ScTi (P-6m2), (20-23) surface | r2SCAN+rVV10 | γ_surf: 1.63 J/m2
Nb2FeBa3O9 (P-3m1), (10-11) face | r2SCAN | γ_surf: 1.11 J/m2
AlMn8Zr2Hf (P3m1), (11-22) face | r2SCAN | γ_surf: 1.90 J/m2
Cu3AlSe4 (I-42m), (211) surface | r2SCAN+rVV10 | γ_surf: 0.68 J/m2
AgSbTe2 (R-3m), (01-12) face | r2SCAN+rVV10 | γ_surf: 0.41 J/m2
Sc2CuGa3 (Pmm2), (101) surface | r2SCAN | γ_surf: 1.37 J/m2
Cu2GeTe3 (Imm2), (010) face | r2SCAN+rVV10 | γ_surf: 0.47 J/m2
SnTl6Br8 (Fm-3m), (111) face | r2SCAN+rVV10 | γ_surf: 0.22 J/m2
GaNaTe2 (I4/mcm), (110) face | r2SCAN (remark: may be polar) | γ_surf: 0.59 J/m2
AuCu3-type Pt3Nd, (211) face | LDA | γ_surf: 1.86 J/m2
Ga2AuTm (Cmcm), (112) face | r2SCAN | γ_surf: 1.07 J/m2
MnY2Si2 (C2/m), (20-1) face | r2SCAN | γ_surf: 1.16 J/m2
Y6BaSi3B6O24F2 (P3m1), (10-10) face | r2SCAN (remark: may be polar) | γ_surf: 1.68 J/m2
Zn4Ni (I4/m), (110) face, spin polarisation off | r2SCAN | γ_surf: 1.28 J/m2
A15 AuTa3, (221) face | r2SCAN+rVV10 | γ_surf: 2.86 J/m2
SiBr2Cl2 (P2_1/c), (10-1) face | r2SCAN+rVV10 | γ_surf: 0.10 J/m2